Calculated properties

Calculations on Bi2VSbO8 [I-4] with PET-OMat-S+D3(BJ) (machine-learned potential) (remark: doubtful: the cell and its end members may not have kept one structure) yield an energy of mixing from BiVO4 and BiSbO4 in the I41/a structure of 13.37 meV/atom.